r2SCAN+rVV10 run on C₁₂H₁₂Cl₄Cu₂N₆ (space group C2/c), (111̄) face, H (out of 3 H) termination above 2 H (out of 3 H) and 2 H, from the bulk band edges finished: E_vac − E_CBM = 4.34 eV
r2SCAN meta-GGA run on Bi₂P₄O₁₃ (space group C2/c), (201̄) face, O termination above O and 2 O, from the bulk band edges finished: ionization energy = 8.73 eV
r2SCAN with HSE06 band edges run on Ca₄AsPO (space group I4mm), C_As, Δμ at the growth limit of lowest defect ΔHf finished: formation energy (EF = Eg/2) = 2.43 eV
PBE0 run on w-AlN, Sc_Al–C_N pair (remark: C_N–Sc_Al(+4) may not be converged) finished: ε(+4/+3) − Ev = 0.65 eV
r2SCAN+rVV10 with HSE06 band edges run on BaGa₂Se₄ (space group Cccm), La_Ba, Δμ at the growth limit of lowest defect ΔHf (remark: further charges may be stable) finished: formation energy (EF = Eg/2) = -0.04 eV
r2SCAN with HSE06 band edges run on double perovskite Ba₂MgMoO₆, Mg_Mo finished: unpaired-spin count for q = +1 = 5, unpaired-spin count for q = 0 = 4, unpaired-spin count for q = -1 = 3, unpaired-spin count for q = -2 = 2, unpaired-spin count for q = -3 = 1, unpaired-spin count for q = -4 = 0.00
r2SCAN+U run on Na2Mn(SO4)2 (space group C2/c), (111) surface, ending in Na over O finished: E_CBM − ESS (lowest unoccupied surface state) = 0.70 eV, half the trace of the surface stress tensor (tensile positive) = 0.2 N/m
r2SCAN meta-GGA run on Tb₂MgGe₂ (space group P4/mbm), (110) face, 2 Mg termination above Tb finished: workfunction = 3.70 eV
HSE06 hybrid DFT run on CrCl2 (space group Pnnm), (110) surface, ending in Cl over Cl and 2 Cr, from the bulk band edges finished: E_vac − E_CBM = 3.62 eV
r2SCAN meta-GGA run on YAu₃ (space group Pmmn), (001) face, 2 Au termination above YAu finished: half the trace of the surface stress tensor (tensile positive) = 2.2 N/m
r2SCAN meta-GGA run on Ba₂Sr₃InAl₅ (space group P6̄m2), (0001) face, a half layer of SrIn termination above Ba finished: E_surf = 0.66 J/m^2
r2SCAN meta-GGA run on Mn₃FeB₄ (space group Pm), (001) face, Mn termination above B, B, Mn and Fe finished: workfunction = 3.38 eV
r2SCAN+rVV10 with HSE06 band edges run on MgCdTe₂ (space group R3m), Cd_Mg, Δμ at the growth limit of lowest defect ΔHf finished: E_f(q = 0, EF = E_VBM) = -0.01 eV
r2SCAN with HSE06 band edges run on BaRh2Si9 (space group C2/c), Rh vacancy, site 4e at 0 0.57 0.25, in the growth that favours it most (remark: further charges may be stable) finished: E_f(q = +1, EF = E_VBM) = 3.12 eV, E_f(q = 0, EF = E_VBM) = 2.97 eV, E_f(q = -1, EF = E_VBM) = 3.31 eV
HSE06 hybrid DFT run on HgZn3Te4 (space group Pmn21), (100) surface, ending in Te over 2 Zn, from the bulk band edges finished: ionization energy = 5.43 eV
r2SCAN meta-GGA run on Ni₈GeSi₇ (space group P1̄), (010) face, Ni termination above Si, Ni, Si and Ge finished: half the trace of the surface stress tensor (tensile positive) = 2.0 N/m
HSE06 hybrid DFT run on alpha-Si3N4 (space group P31c), Ge on Si's site, site 6c at 0.08 0.51 0 (remark: further charges may be stable) finished: ε(0/−2) − Ev = 4.98 eV, Ec − ε(0/−2) = 1.15 eV
r2SCAN with HSE06 band edges run on PdP₂ (space group C2/c), O_P finished: unpaired-spin count for q = +1 = 0.00, unpaired-spin count for q = 0 = 1, unpaired-spin count for q = -1 = 0.00
r2SCAN+rVV10 run on AuAlTe₂ (space group Ibam), (010) face, Te termination above AuAl, from the bulk band edges finished: ionization energy = 5.12 eV
r2SCAN+U run on CaFeF₅ (space group P2₁/c), V_Fe⁰, μ_Fe at the Fe-rich limit finished: change in total magnetic moment = 4 μB
r2SCAN meta-GGA run on BaNi₂P₂ (space group I4/mmm) finished: NN Ni–P separation = 2.23 Å, NN Ba–P separation = 3.37 Å
r2SCAN meta-GGA run on LaAu (space group Pnma), (210) face, Au termination above La finished: displacement of surface gold atoms away from the middle of the slab = -0.24 Å
DD-RSH-CAM run on SrMg₂Bi₂ (space group P3̄m1), Hᵢ finished: ε(+1/−1) − Ev = 0.27 eV, Ec − ε(+1/−1) = 1.00 eV
r2SCAN meta-GGA run on post-aragonite BaCO₃, V_O⁰, Wyck. 2b, frac. coords. 0.25 0.75 0.22, O-rich environment finished: formation energy = 4.90 eV
r2SCAN+rVV10 run on C₁₈H₁₈Bi₂Br₆S₄ (space group P1̄) finished: E_above_hull = 139 meV/atom, cohesive energy (E_coh) = 4.43 eV atom⁻¹, density ρ = 3.00 g/cm³, formation enthalpy with spin-orbit coupling = -0.103 eV atom⁻¹
r2SCAN+rVV10 run on Sb₃AsSe₆ (space group P2₁/m), (001) face, Se termination above Sb and Se, from the bulk band edges finished: E_vac − E_CBM = 4.70 eV
r2SCAN+rVV10 with HSE06 band edges run on Bi₂MgSe₄ (space group R3̄m), Sn_Bi, Δμ at the growth limit of lowest defect ΔHf (remark: further charges may be stable) finished: E_f(q = +1, EF = E_VBM) = -0.06 eV, E_f(q = 0, EF = E_VBM) = 0.43 eV, E_f(q = -1, EF = E_VBM) = 0.82 eV
r2SCAN meta-GGA run on Ti₂GeN (space group P6₃/mmc), (0001) face, Ge termination above Ti finished: workfunction = 5.48 eV
r2SCAN with HSE06 band edges run on larnite (Ca₂SiO₄), As_Si finished: ε(+1/−1) − Ev = 3.83 eV, Ec − ε(+1/−1) = 2.82 eV
r2SCAN+rVV10 run on Td-TaIrTe₄, Si in dilute solid solution (remark: it replaces Te; with a chemical potential of -0.25 eV for the replaced atom) finished: enthalpy of dissolution of the solute from its elemental form = 0.15 eV
r2SCAN with HSE06 band edges run on Mg₂Ge₃O₈ (space group C2/m), N_O, Wyckoff 4i, x = 0.1, y = 0, z = 0.37, growth conditions giving the defect its lowest formation energy (remark: further charges may be stable) finished: formation energy (EF = Eg/2) = 2.80 eV
HSE06 hybrid DFT run on InGaZnO₄ (space group P2/m), V_In–Sn_Ga pair, ordered alloy (remark: Sn_Ga–v_In(0) can rearrange into a lower defect; Sn_Ga–v_In(-1) can rearrange into a lower defect; Sn_Ga–v_In can rearrange into a lower defect) finished: metastable ε(0/−1) − Ev = 1.00 eV, metastable Ec − ε(0/−1) = 1.98 eV